DFT results

crystal  space group  system  method  ionization potential [eV]
wolframite-type scandium orthotantalate(110) surface  No. 13  11.0 Å slab  HSE03  7.31